According to MACE-MPA-0 (machine-learned potential), FeCrSiGe in No. 129 (superlattice, 1/1 stacking) has a bulk modulus of 138 GPa. According to MGGAC, SiGeS₄ in No. 82 (superlattice, 1/1 stacking) has an electron effective mass of 0.93 electron masses. According to LDA+SOC, TaRuCoAl in F-43m has a density of states within about 0.4 eV of the Fermi level of 0.730 states/eV per atom, a largest spin moment on one atom of 0.522 μB and a largest orbital moment on one atom, in size of 0.026 μB. At the TPSS level, Nb₃Ti₃Si₂ in No. 25 (superlattice, 1/1 stacking) shows a reflectance at 589 nm of 57.71 %, a refractive index at 589 nm of 3.682, an extinction coefficient at 589 nm of 3.592, a refractive index at 193 nm of 1.587 and an extinction coefficient at 193 nm of 2.417. At the PBEsol level, GaAlIr₂Fe₂Hf₂ in No. 115 (superlattice, 1/1 stacking) shows a volume of 14.3 Å³ per atom. According to SCAN, Nb2SiC in P63/mmc has a reflectance at 589 nm of 60.25 %, a refractive index at 589 nm of 3.280, an extinction coefficient at 589 nm of 3.833, a refractive index at 193 nm of 2.203 and an extinction coefficient at 193 nm of 2.542. At the HSE06 level, NbHfSe₂Te₂ in No. 156 (remark: doubtful: it includes the strain energy of another functional's geometry) shows a formation energy of -0.95 eV per atom. At the PBEsol level, W₂TiTa in No. 51 (superlattice, 2/2 stacking) shows a formation energy of -0.01 eV per atom. According to PBEsol, GaAlCr₅Mo in No. 25 (superlattice, 1/1 stacking) has a volume of 12.3 Å³ per atom. At the TM level, CdZnCr₂Hf₄ in No. 47 (superlattice, 1/1 stacking) shows a density of states within about 0.4 eV of the Fermi level of 1.025 states/eV per atom. According to PBEsol, Ni₂MnNb in No. 139 has a density of states within about 0.4 eV of the Fermi level of 0.817 states/eV per atom, a spin polarisation near the Fermi level of -16.66 % and a largest spin moment on one atom of 2.069 μB. According to LDA, 1T-vanadium ditelluride in No. 164 (remark: doubtful: it includes the strain energy of another functional's geometry) has a formation energy of -0.27 eV per atom. According to HSE06, LiLaCu2P2 in P-3m1 has a density of states within about 0.4 eV of the Fermi level of 0.047 states/eV per atom. According to EAM (force field), MoWFe6 in C2/m (2 + 2 superlattice) has a bulk modulus of 208 GPa. At the PBEsol level, NbTaK₂O₆ in No. 160 (superlattice, 2/2 stacking) shows an electron effective mass of 0.48 electron masses. At the r2SCAN level, AlScTe₂ in No. 164 (superlattice, 4/4 stacking) shows a density of states within about 0.4 eV of the Fermi level of 0.481 states/eV per atom. At the r2SCAN level, HgCdS2 in Cm shows a hole mass (harmonic mean over directions) of 0.195 m_e. According to rVV10, NbSeS in No. 160 (superlattice, 4/4 stacking) has a volume of 21.3 Å³ per atom. According to AM05, AuCuRb₂C₄ in No. 123 (superlattice, 1/1 stacking) has an electron effective mass of 0.44 electron masses. According to PBEsol, ZnMgC₂N₄ in No. 166 (superlattice, 1/1 stacking) has an electron effective mass of 0.85 electron masses. According to PBEsol, BiLuYO₂ in No. 65 (superlattice, 1/1 stacking) has a density of states within about 0.4 eV of the Fermi level of 0.115 states/eV per atom. At the LDA level, Y₃PAs₂ in No. 139 shows a formation energy of -1.69 eV per atom. At the r2SCAN level, CoRuIrMgC in No. 25 (superlattice, 2/2 stacking) shows a volume of 12.3 Å³ per atom. At the r2SCAN level, Cs₆TeSe₅ in No. 157 shows an electron effective mass of 0.45 electron masses.